DFT results

AlN(10-10) terminated by one F per surface Al atom and one H per surface N atom, recoil ejection of Al from the surface, 23.61 eV Al recoil perpendicular to and away from the surface, site 2.45 Å below the outermost atom, 4 Al–N surface bonds, cell area 0.93 nm², 0 K, one run by r2SCAN molecular dynamics → kinetic energy of the aluminum atom's motion normal to the surface at 35.61 fs into the trajectory 7.01 eV, kinetic energy of the aluminum atom's motion normal to the surface at 43.07 fs into the trajectory 6.00 eV, kinetic energy of the aluminum atom's motion normal to the surface at 50.5 fs into the trajectory 5.16 eV, kinetic energy of the aluminum atom's motion normal to the surface at 59.88 fs into the trajectory 4.17 eV, kinetic energy of the aluminum atom's motion normal to the surface at 68.67 fs into the trajectory 3.47 eV, kinetic energy of the aluminum atom's motion normal to the surface at 79.17 fs into the trajectory 3.01 eV